Computed values

According to r²SCAN, Na3Tm2BiS6 in C2/m has an average volume per atom of 23 Å³ per atom. At the r²SCAN level, LiBi2RuO6 in P21/c shows an O 2p PDOS per atom integrated over occupied states of 4.9 and an O 2p-band center vs. VBM (occupied states) of -3.49 eV. According to r²SCAN, Fe2Pd3Pt2 in C2/m (remark: metallic, and in good metals electrons carry most of the heat) has a Pugh's ductility index (B/G) of 2.84, a longitudinal sound velocity of 4.63 km/s, a transverse speed of sound of 2.27 km/s, a mean sound velocity vm of 2.54 km/s, a Debye temperature θD of 311 K and a lower limit of lattice thermal conductivity of 0.86 W m⁻¹ K⁻¹. At the r²SCAN level, YHfRh2 in P4/mmm shows an unscreened free-electron (Drude) plasma energy of 5.62 eV, a minimum unscreened plasma energy over polarizations of 4.67 eV, a ħω of the lowest plasmon of 11.94 eV, a plasmonic quality factor −ε1/ε2 at 633 nm of 0.30, a solar absorptivity of the opaque material of 43 % and a visible light transmittance of a 10 nm film of 43 %.